{"compound": "Mg1 Mn5 O24 P6 Ti1", "space_group": "P1, no. 1", "method": "r2SCAN+U", "mean Bader basin volume (Mg) [Å³]": 5.0, "mean Bader basin volume (Mn) [Å³]": 10.1, "mean Bader basin volume (Ti) [Å³]": 6.7, "mean Bader basin volume (P) [Å³]": 2.8, "mean Bader basin volume (O) [Å³]": 15.5}
{"compound": "Ir6 W1 Zr1", "space_group": "P-6m2, no. 187", "method": "DFT (r2SCAN)", "electrons per atom (filled shells, Zr 4d)": 3.1, "band centre from the Fermi level (filled shells, Zr 4d) [eV]": -3.36, "electrons per atom (filled shells, W 5d)": 4.8, "band centre from the Fermi level (filled shells, W 5d) [eV]": -3.58, "electrons per atom (filled shells, Ir 5d)": 7.8, "band centre from the Fermi level (filled shells, Ir 5d) [eV]": -3.59}